Formula, Space group, System, Method, Remark, Result
OsAl, Pm-3m, "free-standing 3.15 nm thick (100) film, 21 atomic layers, both faces Al-terminated", RPBE on rescaled r2SCAN geometries, this method missed its lab check on elements' work functions, work function 3.01 eV
monoclinic (P21/c) Hf0.5Zr0.5O2 with La on 6.25% of the cation sites and Cl on 3.12% of the anion sites, -, "stress-free, one quasi-random Hf15Zr15La2O62Cl2 cell", DFT (r2SCAN), not checked against measurements, mean optical permittivity 4.76
first transition state in the aqueous cleavage of the Si-H bond of SiH(SiH3)(OH)-H (a cluster model of silicon) by HF2⁻, -, "3 further explicit waters, etchant at 1 mol/L, associative path; at this point: Si-F forms", B3LYP-D4/C-PCM, -, Si-H distance (bond to the leaving group) 1.511 Å; magnitude of the imaginary frequency 92 cm-1; Si-F distance (forming bond) 2.306 Å; angle between the forming bond and the bond to the leaving group 180 degrees
amorphous In-Zn oxide (In:Zn = 1:3), -, "O atom (bonded to 2 In and 2 Zn; 3.69 Å from the defect) at an O vacancy holding one H (charge -1; as H on metal; the missing O was bonded to 1 In and 3 Zn; nearest metals In at 1.7 Å, Zn at 1.9 Å, Zn at 2.0 Å, Zn at 2.2 Å and Zn at 3.1 Å)", DFT (r2SCAN), "such values missed their lab check; a learned potential made the glass; it may ionize in a larger cell; metals trap two of the electrons, and in HSE06 such forms are almost never as stable as charge +1", quadrupole coupling C_Q of ¹⁷O 2.86 MHz; field-gradient asymmetry η 0.88
TiSi2, Fddd, P trapped at a vacancy of Ti, RPBE on rescaled r2SCAN geometries, "not checked against measurements; the lowest interstitial has a host atom off its site, which may take a high barrier to reach; in the undisturbed crystal it would dissolve less, bind to vacancies more strongly and perhaps move faster", log10 of the vacancies per host atom needed to trap half of the P (100 °C) -27.5; log10 of the vacancies per host atom needed to trap half of the P (400 °C) -15.3; log10 of the vacancies per host atom needed to trap half of the P (800 °C) -9.6
low-density amorphous InGaZnO4 (5.53 g/cm³), -, "O atom (of a hydroxyl; neighbours Zn at 2.03 Å (which has 4 O), Zn at 2.05 Å (4 O), In at 2.47 Å (6 O); H at 0.968 Å; 0.97 Å from the defect) at interstitial H (charge +1; as a hydroxyl; nearest metals Zn at 2.5 Å, Zn at 2.5 Å, In at 2.8 Å, Zn at 3.4 Å and In at 3.5 Å), smeared by 1 eV, energy axis anchored to the peak position measured for ZnO", LAK with a full core hole on r2SCAN geometries, such values missed their lab check; a learned potential made the glass, onset of the O K-edge absorption (where the cross-section reaches 0.25 Mb) 532.57 eV; centroid of the O K-edge absorption (over 528 to 548 eV) 538.78 eV; peak energy of the O K-edge absorption (1st of 3 peaks) 535.2 eV; peak energy of the O K-edge absorption (2nd of 3 peaks) 539.0 eV; peak energy of the O K-edge absorption (3rd of 3 peaks) 545.3 eV
ligand-exchange pathway from TaH(CH3O)4 + SiH4 to TaH2(CH3O)3 + SiH3OCH3 in the gas phase, -, -, ωB97X-D3(BJ), -, reaction entropy at 298 K and 1 bar 37.8 J/(mol K); zero-point contribution to the reaction enthalpy 3.2 kJ/mol
hexagonal BN, -, "pair made of B-site Al and a N-on-B antisite, at the measured lattice, charge -1, spin 1/2, about C1 symmetry, nucleus: N with 3 N at 1.42 to 1.48 Å, part of the defect, 4.41 Å from the atom with the most spin", r2SCAN on HSE06 geometries, "this charge is never the stable one; a lower, rearranged state exists; in a test radical the isotropic part was over 25% off the all-electron value", isotropic ¹⁴N hyperfine coupling a 1.61 MHz; axial ¹⁴N hyperfine coupling b (A∥ = a + 2b) 0.07 MHz
non-crystalline In-Zn oxide of metal composition In:Zn = 2:1, -, "Zn atom (bonded to 4 O; 3.30 Å from the defect) at interstitial H (charge -1; as H on metal; nearest metals Zn at 1.7 Å, In at 1.9 Å, In at 2.7 Å, In at 3.1 Å and In at 3.2 Å)", DFT (r2SCAN), "not checked against measurements; a learned potential made the glass; usually not the lowest form at this charge; without the cell's charged background, about 0.2 eV higher per unit of positive charge; with the core hole its sign may differ", initial-state Zn 1s binding-energy shift (relative to its element's mean in the defect-free film) 0.19 eV; initial-state Zn 1s binding-energy shift (relative to the same atom without the defect) 0.03 eV
Si3Ti5, "P6_3/mcm, No. 193", "Cd diffusion by exchange with a vacancy, replacing titanium, with a titanium-site vacancy as its partner", optB86b-vdW on r2SCAN geometries, the same calculation in r2SCAN missed its lab check; an upper bound, activation energy of diffusion at a fixed vacancy concentration 2.43 eV
the reactant complex of the gas-phase protolysis MoO2(acac)2 + CH3CH(CH3)OH → MoO2(CH3CH(CH3)O)(acac) + Hacac, -, "singlet; Hacac: acetylacetone (enol), acac: acetylacetonate", ωB97X-D3(BJ), -, H-O distance (bond that the reaction forms) 1.91 Å; H-O Mayer bond order (bond that the reaction forms) 0.02
Hf on Ga's site near the interface of amorphous HfO2 on amorphous InGa3Zn2O8, -, "0.7 Å into the amorphous InGa3Zn2O8 from interface 2, at a site bonded to 4 O, Fermi level at the VBM of amorphous InGa3Zn2O8, against hcp Hf and α-Ga", DFT (r2SCAN), one site in one model; not checked against measurements, formation energy (charge +1) -5.82 eV
zinc-blende GaAs, F-43m, "Ga on As's site next to S on As's site, charge 0, spin 1/2, about C1 symmetry, nucleus: As with 4 Ga at 2.45 to 2.51 Å, 3.95 Å from the atom with the most spin", r2SCAN on HSE06 geometries, sensitive to the k-mesh, net spin on the atom (in its Voronoi cell) 0.061 electrons
gaseous Zr(vinyl)(NMe2)3, -, name: tris(dimethylamido)(vinyl)zirconium, ωB97M-V without VV10//ωB97X-D3(BJ), -, dipole moment 1.60 D
GaN, -, "pair made of Ga-site Fe and Be at an interstitial site, charge +2, spin 5/2, about Cs symmetry, nucleus: Fe with 4 N at 1.95 to 2.10 Å, part of the defect and with the most spin", DD-PBE0 on HSE06 geometries, "transition-metal guests' couplings missed their lab check; the orbital term is left out, and may be large", isotropic ⁵⁷Fe hyperfine coupling a -13.9 MHz; axial ⁵⁷Fe hyperfine coupling b (A∥ = a + 2b) -0.15 MHz
bare AlN(10-10), -, "ordered monolayer of the thiol C12H10S (R-SH → RS* + H*, R = biphenyl-4-yl, H* on a surface anion), 4.32 molecules per nm², 2 per cell", rev-vdW-DF2, not checked against measurements, "reaction energy per molecule (from the uncoated surface and the gas, negative if favourable) -3.60 eV; reaction energy per area (from the uncoated surface and the gas, negative if favourable) -15.6 eV/nm²"
"hydroxyl-terminated monoclinic HfO2 (-111) (terminal OH: 2.3 nm⁻², bridging OH: 2.3 nm⁻², H2O: 2.3 nm⁻²)", -, "C atom (in C9H21O3Ti; bonded to H, O and 2 C; one of 3 alike) of the adsorbed product of the step O-H* + Ti(OiPr)4 → O-Ti(OiPr)3* + iPrOH, adsorbed at a surface density of 0.76 × 10¹⁴ per cm²", HSE06 ΔSCF on r2SCAN+rVV10 geometries, "its lab check passed, but had no case like this; the product may have lower forms", "core-level C 1s binding energy (from the vacuum level of the adsorbate-free surface, calibrated to one measured line) 291.11 eV"
CoCl2(10-14) with one added CoCl2 unit, -, "reaction Co(hfac)2* → Co(hfac)2(g) at the added Co atom (originally bonded to 4 Cl), 1.49 nm² surface cell", RPBE//r2SCAN+rVV10, not checked against measurements; another spin state is close in energy; its electronic state is in doubt, desorption energy of the etch product -1.15 eV
unsupported 6-cation-layer slab model of the rutile (P42/mnm) TiO2 (110) surface, -, "2×1 cell, bare, 1 Al_Ti + 1 H_i per 38 Å² cell, dopants in the outermost cation layer", one-shot HSE06 on r2SCAN+rVV10 orbitals and geometries, not checked against measurements; the k-mesh can miss a band edge, ionisation energy (face near the dopants) 7.40 eV; ionisation energy (far face) 8.28 eV
zinc-blende Ge0.5Si0.5, -, "Ge-site Ir, ordered structure, neutral charge state with 1 unpaired electron", DFT (r2SCAN), -, on-site force constant of Ir (softest direction) 17.7 eV/Å²; on-site force constant of Ir (intermediate direction) 17.7 eV/Å²; on-site force constant of Ir (stiffest direction) 20.2 eV/Å²
an N dangling bond (backed by two Si) with added H near the interface of SiO2 on Si3N4 (model 2), -, 1.6 Å into the amorphous Si3N4 from interface 2, HISS, one site in one model; a lower structure may be missing; not checked against measurements, binding energy (positive if bound) relative to a free H atom (charge 0 before and after) 4.99 eV; binding energy (positive if bound) relative to a free H atom (Fermi level at mid-gap of amorphous Si3N4) 4.00 eV; binding energy (positive if bound) relative to a free H atom (Fermi level at the CBM of amorphous Si3N4) 1.36 eV
Ti(0001) with one Ti atom 4.5 Å below the surface replaced by Ni, -, -, rev-vdW-DF2, "magnetic, but relaxed without spin", height of Ni above the clean surface's top atoms -4.55 Å; displacement of Ni from the lattice site 0.03 Å; distance from Ni to the nearest Ti 2.72 Å; Bader charge of Ni -1.55 e; largest displacement of a host atom 0.28 Å
clean (0001) face of α-phase Al2O3, -, "band of the antisymmetric Al-O stretch of O bonded to three Al and Hf (mixed with the symmetric Hf-O stretch of O bonded to three Al and Hf; Al-O stretch of O bonded to three Al and Hf; one mode per cell) at the reacting site after the step HfCl4 → HfCl3* + Cl*, cell area 1.4 nm²", r2SCAN+rVV10, "such values missed their lab check in r2SCAN+rVV10; other bonds also changed, which the equation doesn't show; the product may have lower forms", harmonic wavenumber 799 cm-1
tetragonal rutile O2Sn, -, "Sn-site Tc, charge +1, spin 1, about C2h symmetry, nucleus: Sn with 6 O at 2.06 to 2.10 Å, 3.73 Å from the atom with the most spin, mean of 2 alike", hybrid DFT (HSE06), the isotropic part lacks core polarization, principal ¹¹⁹Sn hyperfine value (smallest in size) -29.9 MHz; principal ¹¹⁹Sn hyperfine value (middle in size) -30.0 MHz; principal ¹¹⁹Sn hyperfine value (largest in size) -35.3 MHz